Calculated properties

Task: estimate the HSE06 on r2SCAN geometries result for interstitial B atom at the C-type core of the Frank partial of vacancy character in SiC [P6₃mc, hexagonal] (polytype 4H, Burgers vector b = 1/4[0001], line sense ⟨11-20⟩, fault lying in (0001), best core structure located, defects 12.3 Å apart along the core) (remark: the same calculation in r2SCAN missed its lab check in Si; the clean core has a lower form, which was corrected for; the core shifts or is rebuilt, so it depends on the defects' spacing).
Answer: binding energy to the dislocation (positive if they attract, Fermi level at mid-gap, charge 0 at the core and +1 in the bulk) 5.45 eV and binding energy to the dislocation (positive if they attract, charge +2) 4.48 eV

Task: estimate the r²SCAN result for Se_As substitutional defect at a 90° Shockley partial with Ga core in GaAs [F4̄3m, cubic] (Burgers vector 1/6⟨112⟩, line along ⟨110⟩, glide plane (111), core structure: glide set, with the double-period reconstruction, one defect per 16.0 Å of line) (remark: this method missed its lab check in Si; includes the potential of a charged line, which depends on the cell).
Answer: binding energy to the dislocation (positive if they attract, charge +1) 0.55 eV

Q: What does r²SCAN give for Ge substituting for P at the P core of a 90° Shockley partial in InP [F4̄3m, cubic] (Burgers vector 1/6⟨112⟩, line along ⟨110⟩, glide plane (111), core structure: glide set, with the double-period reconstruction, one defect per 16.7 Å of line) (remark: this method missed its lab check in Si; includes the potential of a charged line, which depends on the cell)?
A: The binding energy to the dislocation (positive if they attract, charge -1) is 1.01 eV.

Q: What does HSE06 on r2SCAN geometries give for Tl substituting for Si at the Lomer dislocation in Si [Fd3̄m, cubic] (Burgers vector 1/2⟨110⟩, line along ⟨110⟩, glide plane (001), core structure: 5/7 ring, one defect per 15.4 Å of line) (remark: the same calculation in r2SCAN missed its lab check; the crystal between the cell's cores is strongly sheared)?
A: The binding energy to the dislocation (positive if they attract, Fermi level 0.23 eV above the valence band) is 1.58 eV and the binding energy to the dislocation (positive if they attract, Fermi level 0.93 eV above the valence band) is 1.58 eV.

Task: estimate the r²SCAN result for W substituting for C at the Lomer dislocation in C [Fd3̄m, cubic] (Burgers vector 1/2⟨110⟩, line along ⟨110⟩, glide plane (001), core structure: 5/7 ring, one defect per 10.1 Å of line) (remark: this method missed its lab check in Si; the crystal between the cell's cores is strongly sheared).
Answer: binding energy to the dislocation (positive if they attract, charge 0) 7.89 eV, binding energy to the dislocation (positive if they attract, charge +1) 8.05 eV and binding energy to the dislocation (positive if they attract, charge -1) 9.32 eV

Q: What does PBEsol give for substitutional Ni (Ta site) at the mixed-character 1/2⟨111⟩ dislocation with 71° between line and Burgers vector in Ta [Im3̄m, cubic] (b = 1/2⟨111⟩, ξ ∥ ⟨111⟩, (110) glide plane, defect repeated periodically every 8.5 Å along the line) (remark: the same calculation in r2SCAN missed its lab check)?
A: The binding energy to the dislocation (positive if they attract) is 0.95 eV.

Task: estimate the r²SCAN result for In_Ga substitutional defect at a 30° Shockley partial with P core in GaP [F4̄3m, cubic] (Burgers vector 1/6⟨112⟩, line along ⟨110⟩, glide plane (111), core structure: glide set, with its core atoms paired along the line, one defect per 15.4 Å of line) (remark: this method missed its lab check in Si).
Answer: binding energy to the dislocation (positive if they attract, Fermi level 0.29 eV above the valence band) 0.26 eV and binding energy to the dislocation (positive if they attract, Fermi level 1 eV above the valence band) 0.28 eV

Task: estimate the r²SCAN result for Ga-site Ni at a full basal ⟨a⟩ screw dislocation in GaN [P6₃mc, hexagonal] (Burgers vector 1/3⟨11-20⟩, line along ⟨11-20⟩, core structure: shuffle set, in the middle of a six-membered ring, one defect per 12.7 Å of line) (remark: this method missed its lab check in Si).
Answer: binding energy to the dislocation (positive if they attract, Fermi level at mid-gap, charge -1 at the core and 0 in the bulk) 0.60 eV, binding energy to the dislocation (positive if they attract, charge 0) 0.44 eV and binding energy to the dislocation (positive if they attract, charge -1) 0.93 eV

Q: What does HSE06 on r2SCAN geometries give for Cr substituting for Ge at the Lomer dislocation in Ge [Fd3̄m, cubic] (Burgers vector 1/2⟨110⟩, line along ⟨110⟩, glide plane (001), core structure: 5/7 ring, one defect per 16.1 Å of line) (remark: the same calculation in r2SCAN missed its lab check in Si; an electronic state is unsure; the crystal between the cell's cores is strongly sheared)?
A: The binding energy to the dislocation (positive if they attract, Fermi level 12% of the way up the gap, charge -2 at the core and 0 in the bulk) is 0.86 eV.

Q: What does dielectric-dependent r2SCAN hybrid on r2SCAN geometries give for Mg_Al substitutional defect at a 90° Shockley partial with As core in AlAs [F4̄3m, cubic] (Burgers vector 1/6⟨112⟩, line along ⟨110⟩, glide plane (111), core structure: glide set, with the double-period reconstruction, one defect per 16.1 Å of line) (remark: the same calculation in r2SCAN missed its lab check in Si; includes the potential of a charged line, which depends on the cell)?
A: The binding energy to the dislocation (positive if they attract, charge -1) is 0.83 eV.

Task: estimate the r²SCAN result for Y substituting for Al at a c-type threading screw dislocation (TSD) in AlN [P6₃mc, hexagonal] ([0001] Burgers vector, [0001] line, energetically preferred core among those found, defect–defect distance along the line 10.0 Å) (remark: this method missed its lab check in Si).
Answer: binding energy to the dislocation (positive if they attract, Fermi level 1.18 eV above the valence band) 4.11 eV and binding energy to the dislocation (positive if they attract, Fermi level 3.33 eV above the valence band) 4.58 eV

Q: What does HSE06 on r2SCAN geometries give for Si_Sb substitutional defect at a 90° Shockley partial with Ga core in GaSb [F4̄3m, cubic] (Burgers vector 1/6⟨112⟩, line along ⟨110⟩, glide plane (111), core structure: glide set, with the double-period reconstruction, one defect per 17.3 Å of line) (remark: the same calculation in r2SCAN missed its lab check in Si; includes the potential of a charged line, which depends on the cell; an electronic state is unsure)?
A: The binding energy to the dislocation (positive if they attract, Fermi level 0.1 eV above the valence band) is 0.22 eV and the binding energy to the dislocation (positive if they attract, Fermi level 0.68 eV above the valence band) is -0.24 eV.